formula; case; functional; remark; result
In-Ga-O in the amorphous phase (In:Ga at. ratio 1:1); "Ga atom (bonded to 4 O; 3.58 Å from the defect) at interstitial H (charge +1; as a hydroxyl; nearest metals Ga at 2.5 Å, In at 2.6 Å, Ga at 2.6 Å, Ga at 2.7 Å and In at 2.8 Å)"; LAK on r²SCAN geometries; "such values missed their lab check; a learned potential made the glass; includes a lasting rearrangement of the glass"; ⁷¹Ga quadrupolar coupling constant C_Q 13.6 MHz
reaction MoH2Cp2* + H* → MoH2(Cp)* + CpH* on Mo(110); -; harmonic transition-state theory on optB88-vdW//rev-vdW-DF2; "the same calculation in rev-vdW-DF2 missed its lab check on barriers; the saddle is only one stage's, and another may be higher; the barrier may be far too high, as the path may not begin at the reactant's lowest pose; DFT didn't follow the whole path"; log10 of the site-normalized backward rate constant in s⁻¹ at unit coverages, 300 °C 6.6
a-InGaZnO (In:Ga:Zn = 1:4:1); "O atom (neighbours Ga at 1.82 Å (which has 4 O), Ga at 1.87 Å (4 O), Ga at 2.19 Å (5 O); 2.62 Å from the defect) at an O vacancy (charge +2; the missing O was bonded to 2 Ga and 1 Zn; nearest metals Ga at 1.6 Å, Ga at 2.4 Å, Zn at 2.7 Å, Ga at 3.0 Å and Ga at 3.5 Å)"; r²SCAN with half a core hole; "such values missed their lab check; a learned potential made the glass; includes a lasting rearrangement of the glass"; "chemical shift of the O K absorption edge onset vs. the same atom with the defect absent 0.25 eV; ΔE_centroid (O K-edge XAS, relative to the same atom without the defect) 0.16 eV"
substitutional Cu on the Sc site at the Al3Sc(111)/Ru(0001) coincidence interface; most stable site, one solute atom per 0.87 nm², matched at 3:13 surface cells, rotated by 16.1°, Ru strained by 2.7% and 2.7%; r2SCAN meta-GGA; an idealized interface, with no sites tried inside the Ru; "nearest Al neighbour distance from the Cu solute 2.50 Å; nearest Ru neighbour distance from the Cu solute 2.64 Å; Bader partial charge of the Cu impurity atom -1.31 e; Voronoi polyhedral volume of the Cu solute atom 14.7 Å^3"